Ba2 Hf1 O9 Sr1 Zr2 in P3̄m1, No. 164 | SevenNet-0 (machine-learned potential) | mean atomic volume: 15.0 Å³/atom
Br6 Cs2 Ga1 Na1 in Fm3̄m, No. 225, lattice fixed to that of Cs₂NaInBr₆ | PET-MAD-S 1.6+D3(BJ) (machine-learned potential) | longitudinal sound velocity v_l (polycrystalline): 2.582 km s⁻¹ | transverse sound velocity v_t of the polycrystalline aggregate: 1.517 km s⁻¹ | θ_D^el: 155.0 K
Al3 Ga2 N4 P2 Sc1 in Cm, No. 8, +2% biaxial strain parallel to (001) | PBEsol | total energy per atom referenced to zero strain: 6.998 meV atom⁻¹ | direction-averaged in-plane stress σ_ip (positive for tension): 3.886 GPa
Ba2 Cu1 F1 O2 in R3̄m, No. 166 | HSE06 | calculated band gap: 3.97 eV
S3 Se1 Sn2 in P3m1, No. 156, +2% biaxial strain parallel to (0001) | r²SCAN+rVV10 | calculated band gap: 1.12 eV
As1 Ba2 O6 Ta1 in Fm3̄m, No. 225 | revM11 | photon energy at which the absorption coefficient reaches 10 μm⁻¹: 8.749 eV | reflectance (589 nm): 9.862 % | RI at 589 nm: 1.916 | k (589 nm): 0.000 | RI at 193 nm: 2.106 | k (193 nm): 0.000
Sr2TiOsO6 in Fm-3m | optB86b-vdW | mean atomic volume: 12.2 Å³/atom
Fe1 Rb2 Se2 in Ibam, No. 72 | HLE16 | magnetic moment: 0.80 μ_B/atom